DFT results

LaCuO3 (R-3c)
functional: DFT (PBEsol)
density of states within about 0.2 eV of the Fermi level: 0.262 states/eV per atom

Co5CuAl4 (P4/mmm, no. 123), at 5 GPa
functional: PBEsol+SOC
density of states within about 0.2 eV of the Fermi level: 0.679 states/eV per atom
largest spin moment on one atom: 0.383 μB
largest orbital moment on one atom, in size: 0.019 μB

TaNb9 (P4/mmm, no. 123)
functional: rMS-RPBEl
remark: doubtful: the k-mesh, or the interpolation on it, may be too coarse
density of states within about 0.2 eV of the Fermi level: 1.583 states/eV per atom

LuMn2Sn2 (I4/mmm), -1.5% biaxial strain in the (100) plane
functional: r2SCAN meta-GGA
remark: not the ground state
density of states within about 0.2 eV of the Fermi level: 0.646 states/eV per atom
largest spin moment on one atom: 3.602 μB